DFT results

GGA-PBEsol gives Cr₂InAlO₈ [#164] (lattice fixed to that of ScInCr₂O₈) an average nearest-neighbour interatomic distance of 1.781 Å and a mean Al-site bond distance (CN = 6) of 1.933 Å.
r²SCAN gives ordered Ta₀.₅Nb₀.₅Mo [#47] (biaxially strained by -3% in the (010) plane, cell otherwise fixed) an average nearest-neighbour interatomic distance of 2.726 Å, a minimum first-shell distance around Nb of 2.726 Å and a maximum distance from Nb to its first-shell neighbors of 2.738 Å.
r²SCAN gives Al₄Cu₅ [#139] (-3% [100] uniaxial strain, lateral dimensions fixed) an average nearest-neighbour interatomic distance of 2.498 Å, a minimum first-shell distance around Cu of 2.449 Å and a maximum distance from Cu to its first-shell neighbors of 2.624 Å.
HSE predicts that tetragonal hafnium dioxide (remark: doubtful: two programs disagree under PBEsol) has an average nearest-neighbour interatomic distance of 2.053 Å, a minimum first-shell distance around O of 2.053 Å and a maximum distance from O to its first-shell neighbors of 2.053 Å.
r²SCAN gives LiLa2RuO6 [P21/c] (+2% uniaxial strain along [100], other dimensions held) an average nearest-neighbour interatomic distance of 2.064 Å, a minimum first-shell distance around Ru of 1.957 Å and a maximum distance from Ru to its first-shell neighbors of 1.966 Å.
r²SCAN predicts that Ti₄SiC₃ MAX phase (lattice fixed to that of Ti₄GaC₃) has an average nearest-neighbour interatomic distance of 2.204 Å and a mean Si-site bond distance (CN = 12) of 2.921 Å.
r2SCAN+D3(BJ) predicts that C₄H₁₀N₂S₄ [#14] (+1.5% shear, axes [010] and [001]) has an average nearest-neighbour interatomic distance of 1.218 Å, a minimum first-shell distance around C of 1.086 Å and a maximum distance from C to its first-shell neighbors of 1.459 Å.
r²SCAN predicts that Mo2TiCrN4 [Imma] (on the lattice of Hf2TiCrN4) has an average nearest-neighbour interatomic distance of 2.158 Å and a mean Mo-site bond distance (CN = 6) of 2.230 Å.
r²SCAN predicts that tetragonal tungsten monoboride (+4.5% [100] uniaxial strain, lateral dimensions fixed) has an average nearest-neighbour interatomic distance of 2.138 Å, a minimum first-shell distance around W of 2.346 Å and a maximum distance from W to its first-shell neighbors of 2.485 Å.
r²SCAN gives wurtzite indium(III) antimonide [#186] (+2.25% shear, axes [112̄0] and [0001]) an average nearest-neighbour interatomic distance of 2.832 Å, a minimum first-shell distance around Sb of 2.832 Å and a maximum distance from Sb to its first-shell neighbors of 2.847 Å.
HSE predicts that InVO₄ (indium orthovanadate) [#88] (+4.5% shear, axes [100] and [001]) has an average nearest-neighbour interatomic distance of 1.795 Å, a minimum first-shell distance around V of 1.709 Å and a maximum distance from V to its first-shell neighbors of 1.728 Å.
GGA-PBEsol gives TaCr3S8 [R-3m] (spins 120° order) an average nearest-neighbour interatomic distance of 2.348 Å.
r²SCAN gives W₃Ta₂N₅ [#38] (biaxially strained by +2% in the (001) plane, cell otherwise fixed) an average nearest-neighbour interatomic distance of 2.227 Å, a minimum first-shell distance around N of 2.202 Å and a maximum distance from N to its first-shell neighbors of 2.261 Å.
r²SCAN gives RuCoCaGe₂ [#119] (+2.4% [001] uniaxial strain, lateral dimensions fixed) an average nearest-neighbour interatomic distance of 2.549 Å, a minimum first-shell distance around Ca of 3.213 Å and a maximum distance from Ca to its first-shell neighbors of 3.320 Å.
r²SCAN gives Sn₄PbSe₅ [#12] (biaxially strained by +2.4% in the (001) plane, cell otherwise fixed) an average nearest-neighbour interatomic distance of 3.021 Å, a minimum first-shell distance around Pb of 3.080 Å and a maximum distance from Pb to its first-shell neighbors of 3.135 Å.
r²SCAN predicts that Al₂Pt₂LaAg [#164] (lattice fixed to that of MgLaPt₂Al₂) has an average nearest-neighbour interatomic distance of 2.710 Å and a mean Ag-site bond distance (CN = 12) of 2.860 Å.
HSE predicts that Zn₂TlI₅ [#5] (lattice fixed to that of CsZn₂I₅) has an average nearest-neighbour interatomic distance of 2.696 Å and a mean Tl-site bond distance (CN = 14) of 4.509 Å.
r²SCAN predicts that Pb₂Si₂CGe₃ [#35] (lattice fixed to that of Sn₂Si₂CGe₃) has an average nearest-neighbour interatomic distance of 2.214 Å and a mean Pb-site bond distance (CN = 4) of 2.568 Å.
r²SCAN predicts that ordered Ge₀.₉Sn₀.₁ [#82] (biaxially strained by +1.6% in the (001) plane, cell otherwise fixed) has an average nearest-neighbour interatomic distance of 2.503 Å, a minimum first-shell distance around Ge of 2.485 Å and a maximum distance from Ge to its first-shell neighbors of 2.649 Å.
HSE06+D3 predicts that ZrS3 [P21/m] (+4.5% shear strain between [001] and [010]) has an average nearest-neighbour interatomic distance of 2.319 Å, a minimum first-shell distance around Zr of 2.591 Å and a maximum distance from Zr to its first-shell neighbors of 2.714 Å.
r2SCAN+D3(BJ) predicts that NbS₂ (niobium disulphide) [#166] (biaxially strained by +2.4% in the (0001) plane, cell otherwise fixed) has an average nearest-neighbour interatomic distance of 2.489 Å, a minimum first-shell distance around S of 2.489 Å and a maximum distance from S to its first-shell neighbors of 2.489 Å.
r²SCAN gives NbLaCa₂O₆ [#14] (+1% [001] uniaxial strain, lateral dimensions fixed) an average nearest-neighbour interatomic distance of 2.103 Å, a minimum first-shell distance around Nb of 1.982 Å and a maximum distance from Nb to its first-shell neighbors of 2.026 Å.
r²SCAN predicts that In₆IrO₁₂ [#148] (+1% [0001] uniaxial strain, lateral dimensions fixed) has an average nearest-neighbour interatomic distance of 2.033 Å, a minimum first-shell distance around In of 2.081 Å and a maximum distance from In to its first-shell neighbors of 2.286 Å.
r²SCAN predicts that gamma-TiAl [P4/mmm] (+3% shear strain between [110] and [001]) has an average nearest-neighbour interatomic distance of 2.800 Å, a minimum first-shell distance around Ti of 2.800 Å and a maximum distance from Ti to its first-shell neighbors of 2.885 Å.
HSE06+D3 gives PtHf₃S₂Se₆ [#10] (+1% [010] uniaxial strain, lateral dimensions fixed) an average nearest-neighbour interatomic distance of 2.563 Å, a minimum first-shell distance around Pt of 2.421 Å and a maximum distance from Pt to its first-shell neighbors of 2.554 Å.
r²SCAN predicts that SnSc₆GeSe₄ [#12] (lattice fixed to that of Sc₆SnGeS₄) has an average nearest-neighbour interatomic distance of 2.663 Å and a mean Se-site bond distance (CN = 6) of 2.685 Å.
r²SCAN gives CuPtBa₂Sb₂ [#187] (biaxially strained by +3% in the (0001) plane, cell otherwise fixed) an average nearest-neighbour interatomic distance of 3.023 Å, a minimum first-shell distance around Cu of 2.717 Å and a maximum distance from Cu to its first-shell neighbors of 2.717 Å.
r²SCAN gives ordered Ge₀.₂Si₀.₈C [#8] (lattice fixed to that of SnSi₄C₅) an average nearest-neighbour interatomic distance of 1.928 Å and a mean Ge-site bond distance (CN = 4) of 2.006 Å.
GGA-PBEsol predicts that ZnPb₄Se₄Te [#8] (lattice fixed to that of Pb₄SnSe₄Te) has an average nearest-neighbour interatomic distance of 2.782 Å and a mean Zn-site bond distance (CN = 6) of 3.078 Å.
HSE gives Ta₂ScYO₈ [#82] (lattice fixed to that of YLuTa₂O₈) an average nearest-neighbour interatomic distance of 1.954 Å and a mean Sc-site bond distance (CN = 8) of 2.298 Å.
GGA-PBEsol predicts that Ru₄MnSi₃ [#139] (lattice fixed to that of MnRu₄Ge₃) has an average nearest-neighbour interatomic distance of 2.548 Å and an average first-shell bond length around the Si site of 2.712 Å.
r²SCAN gives InPtSi [#129] (+1.5% [110] uniaxial strain, lateral dimensions fixed) an average nearest-neighbour interatomic distance of 2.593 Å, a minimum first-shell distance around Si of 2.465 Å and a maximum distance from Si to its first-shell neighbors of 2.465 Å.